First-principles data

Compound & Symmetry & Case & Method & Remark & Result \\
\hline
Cu$_2$NiSiO$_5$ & C2/m & temperature: 300, grain: 20, mass of: Cu, mass: 24.0 & Boltzmann equation in the hybrid HSE06, with Cu's mass set to 24 & without scattering by spins & κ$_{ph}$,b (300 K, HSE06 BTE, modified mass for one atomic species) 5.66 W/(m·K); lattice thermal conductivity along the c axis at 300 K (BTE, HSE06) with the atomic mass of one element altered 8.42 W/(m·K); average lattice thermal conductivity at 300 K for a grain size of 20 nm (BTE, HSE06, atomic mass of one element changed) 2.63 W/(m·K) \\
LaCr3(BO3)4 & R32 & temperature: 300, mass of: La, mass: 45.0 & Boltzmann equation in the hybrid HSE06, with La's mass set to 45 & without scattering by spins & κ$_{ph}$,b (300 K, HSE06 BTE, modified mass for one atomic species) 10.54 W/(m·K); lattice thermal conductivity along the c axis at 300 K (BTE, HSE06) with the atomic mass of one element altered 12.21 W/(m·K) \\
MgFeCrO$_4$ & Imma & temperature: 300, mass of: Fe, mass: 300.0 & Boltzmann equation in the hybrid HSE06, with Fe's mass set to 300 & without scattering by spins & κ$_{ph}$,b (300 K, HSE06 BTE, modified mass for one atomic species) 20.08 W/(m·K); lattice thermal conductivity along the c axis at 300 K (BTE, HSE06) with the atomic mass of one element altered 18.48 W/(m·K) \\